Computed values

r2SCAN+rVV10 predicts that Ce-doped t-HfO2 (P42/nmc) at 6.25% of cation sites, with dopants filling successive neighbouring cation planes perpendicular to the polar-phase b axis (unstrained Hf30Ce2O64 supercell) (remark: not checked against measurements) has a mean optical permittivity of 4.91. optB88-vdW//rev-vdW-DF2 predicts that triclinic VCl5 (space group P-1) (remark: not checked against measurements; has imaginary modes) has a harmonic enthalpy of formation at 298 K (from solid V and Cl2 gas at 1 bar) of -1.232 eV/atom. r2SCAN+rVV10 gives ethanethiol adsorbed on bare (111) face of copper (0.88 nm² supercell) a shortest distance from the molecule's S to the surface's Cu of 2.34 Å and a net Bader charge of the adsorbed molecule of 0.08 e. transition-state theory on HSE06-D3(BJ)//r2SCAN+rVV10 predicts that the reaction PH3 → PH2* + H* (with the H going to the surface's N, opening one of the surface's Si-N bonds) on a-Si3N4 with 4.3 NH2/nm² and 4.3 NH/nm² (1.16 nm² supercell, gas pressure 10 Pa) (remark: r2SCAN+rVV10 missed its lab check on sticking probabilities; an unconfirmed saddle; its edge-sharing tetrahedra may be unusually reactive; one patch of a glass that a learned potential made; the product can fall back, so it assumes a further step that takes 1 s; the saddle may be that of another motion; the slab has a lower form; with estimated vibrations) has a log10 of the net rate per site in s⁻¹, ignoring competing reactions (150 °C) of -11.8, a log10 of the net rate per site in s⁻¹, ignoring competing reactions (250 °C) of -11.7, a log10 of the net rate per site in s⁻¹, ignoring competing reactions (350 °C) of -11.6 and a log10 of the net rate per site in s⁻¹, ignoring competing reactions (450 °C) of -11.6. LAK with a full core hole on r2SCAN geometries predicts that an O atom (of a hydroxyl; neighbours Zn at 1.98 Å (which has 4 O), In at 2.06 Å (5 O); H at 0.985 Å; 0.99 Å from the defect) at interstitial H (charge +1; as a hydroxyl; nearest metals Zn at 2.3 Å, Ga at 2.5 Å, Zn at 2.5 Å, In at 2.6 Å and Zn at 2.9 Å) in amorphous In-Ga-Zn oxide (In:Ga:Zn = 1:1:4) (remark: such values missed their lab check; a learned potential made the glass; includes a lasting rearrangement of the glass) has a shift of the onset of the O K-edge absorption (relative to the same atom without the defect) of 1.64 eV and a shift of the centroid of the O K-edge absorption (relative to the same atom without the defect) of 1.21 eV. optB88-vdW//rev-vdW-DF2 predicts that the Si-terminated TiSi(210) slab with SiBr2I2 adsorbed (bulk axes b < c < a) (remark: the same calculation in rev-vdW-DF2 missed its lab check on binding energies; an adsorbate has partly split; some starts fell apart, so it may be short-lived) has a harmonic free energy of adsorption at 10 Pa (200 °C) of -0.93 eV, a harmonic free energy of adsorption at 10 Pa (300 °C) of -0.66 eV and a harmonic free energy of adsorption at 10 Pa (400 °C) of -0.40 eV. HSE06 on r2SCAN geometries predicts that an In atom (bonded to 5 O; to 6 O without the defect; 2.45 Å from the defect) at an O vacancy (charge 0; the missing O was bonded to 3 In and 1 Zn; nearest metals Zn at 1.6 Å, In at 2.0 Å, In at 2.2 Å, In at 2.4 Å and In at 3.6 Å) in amorphous In-Ga-Zn-O (In:Ga:Zn = 5:1:3) (remark: such values missed their lab check, which had only other elements; a learned potential made the glass; it may ionize in a larger cell) has a quadrupole coupling C_Q of ¹¹⁵In of 176 MHz. DFT (r2SCAN) predicts that monoclinic Ni13In9 (space group C2/m) (r2SCAN-relaxed structure, b < c < a) has a mean Fermi velocity of 3.40 ×10⁵ m/s.